1. Co4HfNbSi4 [Cmmm], +1.6% uniaxial strain along [100]: rSCAN density of states N(E) averaged over approximately EF ± 0.2 eV 0.452 states/eV per atom
2. LuSi2 [I41/amd]: DFT (r2SCAN) density of states N(E) averaged over approximately EF ± 0.2 eV 0.318 states/eV per atom, unscreened plasma energy averaged over polarisation directions 5.242 eV, ωp (basal plane) 4.274 eV, Drude plasma energy ħω_p along the c axis 6.776 eV, direction-averaged resistivity scaling figure of merit (ρ0λ) 14.60 10⁻¹⁶ Ω m², (ρλ)_ab 20.05 10⁻¹⁶ Ω m²
3. TiMoRu3Co3 [P4mm]: hybrid DFT (HSE06) density of states N(E) averaged over approximately EF ± 0.2 eV 0.657 states/eV per atom
4. L12 HfIr3: SCAN density of states N(E) averaged over approximately EF ± 0.2 eV 0.616 states/eV per atom, average Fermi velocity 5.360 10⁵ m/s
5. FeGa2Si [P6_3/mmc], (0001) plane strained biaxially by -3.6%: DFT-PBEsol density of states N(E) averaged over approximately EF ± 0.2 eV 0.423 states/eV per atom, strain energy per atom 42.23 meV atom⁻¹, direction-averaged in-plane stress σip (positive for tension) -15.28 GPa
6. Ti2MoGa [P4/mmm]: hybrid DFT (HSE06) density of states N(E) averaged over approximately EF ± 0.2 eV 0.428 states/eV per atom, average Fermi velocity 4.787 10⁵ m/s
7. LaZr2Ir2 [I4/mmm], under an applied pressure of 2 GPa: hybrid DFT (HSE06) density of states N(E) averaged over approximately EF ± 0.2 eV 0.614 states/eV per atom
8. YAu2Ge2 [I4/mmm]: r²SCAN+rVV10 density of states N(E) averaged over approximately EF ± 0.2 eV 0.236 states/eV per atom